First-principles data

crystal, space group, system, method, bulk modulus B [GPa], expt.
tetragonal AlInPSb, P-4m2, -, SevenNet-l3i5 (machine-learned potential), 51, -
cubic Cs2TeCl6, Fm-3m, -, DFT (LDA), 20, -
fluorite-type Ga2Pt, Fm-3m, at the lattice parameters of PtAl2, DFT (LDA), 143, -
rock salt LaS, -, -, DFT-PBE, 81, bulk modulus = 83 GPa (fcc)